DFT results

| Compound | Symmetry | Theory | Density of states N(E) averaged over approximately E_F ± 0.2 eV [states/eV per atom] |
|---|---|---|---|
| Sr4Pt | No. 10 | GAM | 0.714 |